MACE-MPA-0 (machine-learned potential) gives magnesium cadmium zinc oxide (Mg₃Cd₂Zn₃O₈) (P3m1, #156) (uniaxially strained by +1.5% along [11̄00]) an energy relative to the unstrained structure of 0.893 meV per atom and a uniaxial stress (tension positive) of 1.445 GPa.

PET-MAD-S 1.6 (machine-learned potential) gives Ag₃CuIn₈ intermetallic (C222, #21) ((001) in-plane biaxial strain of -4.5%) an energy relative to the unstrained structure of 26.50 meV per atom and an average in-plane stress (σxx + σyy)/2 (tensile > 0) of -4.518 GPa.

PET-OMAD-S (machine-learned potential) predicts that Hf₂Zr₄C₃N₃ (C2/m, #12) ((100) in-plane biaxial strain of +2.4%) has an energy relative to the unstrained structure of 20.24 meV per atom and an average in-plane stress (σxx + σyy)/2 (tensile > 0) of 10.86 GPa.

PET-OMat-S+D3(BJ) (machine-learned potential) gives CaMgAsI (Pmm2, #25) ((001) in-plane biaxial strain of +3%) an energy relative to the unstrained structure of 5.465 meV per atom and an average in-plane stress (σxx + σyy)/2 (tensile > 0) of 0.817 GPa.

PET-OMAD-S+D3(BJ) (machine-learned potential) gives Si2N2O (Cmc21) (-1.2% biaxial strain in the (010) plane) an energy relative to the unstrained structure of 3.026 meV per atom and an average in-plane stress (σxx + σyy)/2 (tensile > 0) of -3.505 GPa.

PET-OMat-S (machine-learned potential) gives Tl₆SiGeF₁₄ (Cmmm, #65) ((100) in-plane biaxial strain of -1.2%) an energy relative to the unstrained structure of 0.828 meV per atom and an average in-plane stress (σxx + σyy)/2 (tensile > 0) of -0.620 GPa.

GGA-PBEsol predicts that gallium aluminum phosphide (GaAlP₂) (P4̄m2, #115) (+2.4% equibiaxial strain in (110), other strain components zero) has an energy relative to the unstrained structure of 13.08 meV per atom and an average in-plane stress (σxx + σyy)/2 (tensile > 0) of 4.209 GPa.

PET-MAD-S 1.6 (machine-learned potential) predicts that strontium calcium titanium oxide (SrCaTi₂O₆) (Cmcm, #63) ((010) in-plane biaxial strain of -0.75%) has an energy relative to the unstrained structure of 1.291 meV per atom and an average in-plane stress (σxx + σyy)/2 (tensile > 0) of -2.307 GPa.

MACE-MPA-0 (machine-learned potential) gives strontium zirconium iron oxide (Sr₂ZrFeO₆) (Fm3̄m, #225) (uniaxially strained by -0.8% along [110]) an energy relative to the unstrained structure of 0.404 meV per atom and a uniaxial stress (tension positive) of -1.238 GPa.

PET-OMat-S (machine-learned potential) gives Hf₂Au intermetallic (I4/mmm, #139) (-2.25% [100] uniaxial strain, lateral dimensions fixed) an energy relative to the unstrained structure of 6.818 meV per atom and a uniaxial stress (tension positive) of -4.824 GPa.

GGA-PBE gives SnGeSb₂Te₅ (Cm, #8) (+2% [001] uniaxial strain, lateral dimensions fixed) an energy relative to the unstrained structure of 1.176 meV per atom and a uniaxial stress (tension positive) of 0.636 GPa.

PET-OMAD-S (machine-learned potential) gives Lu2Zn17 (R-3m) (+2.4% biaxial strain in the (0001) plane, other dimensions held) an energy relative to the unstrained structure of 10.83 meV per atom and an average in-plane stress (σxx + σyy)/2 (tensile > 0) of 4.533 GPa.

GFN1-xTB (tight binding) gives Sn₃Ge₆Si (R3m, #160) ((0001) in-plane biaxial strain of -1%) an energy relative to the unstrained structure of 1.943 meV per atom and an average in-plane stress (σxx + σyy)/2 (tensile > 0) of -1.150 GPa.

SevenNet-l3i5 (machine-learned potential) predicts that cadmium zinc tin oxide (CdZnSn₂O₆) (R3, #146) ((101̄0) in-plane biaxial strain of +0.75%) has an energy relative to the unstrained structure of 0.769 meV per atom and an average in-plane stress (σxx + σyy)/2 (tensile > 0) of 1.270 GPa.

PET-MAD-S 1.6 (machine-learned potential) gives tantalum niobium chromium nitride (Ta₂NbCrN₄) (P3m1, #156) ((0001) in-plane biaxial strain of +3.6%) an energy relative to the unstrained structure of 0.872 meV per atom and an average in-plane stress (σxx + σyy)/2 (tensile > 0) of -9.920 GPa.

SevenNet-l3i5 (machine-learned potential) gives chromium gallium boride (Cr₃GaB₄) (Pmmm, #47) ((001) in-plane biaxial strain of +3.6%) an energy relative to the unstrained structure of 24.00 meV per atom and an average in-plane stress (σxx + σyy)/2 (tensile > 0) of 11.84 GPa.

PET-MAD-S 1.6 (machine-learned potential) gives HfO2 (Pca21) (-0.8% uniaxial strain along [010]) an energy relative to the unstrained structure of 0.782 meV per atom and a uniaxial stress (tension positive) of -2.764 GPa.

Stillinger-Weber (force field) predicts that wurtzite CdS (P63mc) (+1% biaxial strain in the (0001) plane) has an energy relative to the unstrained structure of 2.107 meV per atom and an average in-plane stress (σxx + σyy)/2 (tensile > 0) of 1.340 GPa.

EAM (force field) gives FePt2Ni (P4/mmm) (+1% biaxial strain in the (110) plane) an energy relative to the unstrained structure of 2.095 meV per atom and an average in-plane stress (σxx + σyy)/2 (tensile > 0) of 2.657 GPa.

SevenNet-0 (machine-learned potential) gives TaNbAs₂P₂ (Cm, #8) (uniaxially strained by +2% along [001]) an energy relative to the unstrained structure of 2.053 meV per atom and a uniaxial stress (tension positive) of 2.024 GPa.

PET-OMat-S (machine-learned potential) predicts that Sn₄Hf₃GeN₈ (Pm, #6) (+1% equibiaxial strain in (100), other strain components zero) has an energy relative to the unstrained structure of 1.712 meV per atom and an average in-plane stress (σxx + σyy)/2 (tensile > 0) of 1.588 GPa.

PET-OMAD-S (machine-learned potential) gives B2 CoGa (Pm-3m) (-3.6% uniaxial strain along [110]) an energy relative to the unstrained structure of 4.187 meV per atom and a uniaxial stress (tension positive) of -3.413 GPa.

GGA-PBE predicts that hafnium zirconium titanium oxide (HfZrTi₂O₈) (Pm, #6) ((001) in-plane biaxial strain of +2%) has an energy relative to the unstrained structure of 8.039 meV per atom and an average in-plane stress (σxx + σyy)/2 (tensile > 0) of 5.618 GPa.

PET-OMAD-S (machine-learned potential) gives cubic ZrN (uniaxially strained by +1% along [110]) an energy relative to the unstrained structure of 1.030 meV per atom and a uniaxial stress (tension positive) of 2.803 GPa.

MACE-MPA-0 (machine-learned potential) predicts that hafnium titanium nitride (HfTiN₂) (P3m1, #156) (uniaxially strained by -0.5% along [11̄00]) has an energy relative to the unstrained structure of 0.295 meV per atom and a uniaxial stress (tension positive) of -1.769 GPa.

MACE-MPA-0+D3(BJ) (machine-learned potential) gives CdZn3O4 (R3m) (+1.5% biaxial strain in the (0001) plane, other dimensions held) an energy relative to the unstrained structure of 4.686 meV per atom and an average in-plane stress (σxx + σyy)/2 (tensile > 0) of 3.686 GPa.

Buckingham (force field) gives titanium oxide (TiO₂) (P3₁21, #152) (uniaxially strained by +1.5% along [0001]) an energy relative to the unstrained structure of 0.351 meV per atom and a uniaxial stress (tension positive) of 0.351 GPa.

GGA-PBEsol gives lanthanum yttrium lutetium oxide (La₄YLuO₉) (Cm, #8) ((100) in-plane biaxial strain of +1%) an energy relative to the unstrained structure of 0.888 meV per atom and an average in-plane stress (σxx + σyy)/2 (tensile > 0) of 1.073 GPa.

GGA-PBEsol gives C15 Au₂Pb ((001) in-plane biaxial strain of -1%) an energy relative to the unstrained structure of 1.780 meV per atom and an average in-plane stress (σxx + σyy)/2 (tensile > 0) of -1.322 GPa.

GGA-PBEsol predicts that Ag₂Al₂SeS₃ (C2, #5) ((001) in-plane biaxial strain of -3%) has an energy relative to the unstrained structure of 9.858 meV per atom and an average in-plane stress (σxx + σyy)/2 (tensile > 0) of -2.393 GPa.

PET-OMat-S (machine-learned potential) predicts that cobalt nickel silicide (Co₃NiSi₈) (C2/m, #12) (+3% equibiaxial strain in (100), other strain components zero) has an energy relative to the unstrained structure of 21.83 meV per atom and an average in-plane stress (σxx + σyy)/2 (tensile > 0) of 9.108 GPa.

GGA-PBEsol gives hafnium platinum silicide (HfPtSi) (Pnma, #62) ((001) in-plane biaxial strain of +1.5%) an energy relative to the unstrained structure of 7.910 meV per atom and an average in-plane stress (σxx + σyy)/2 (tensile > 0) of 5.218 GPa.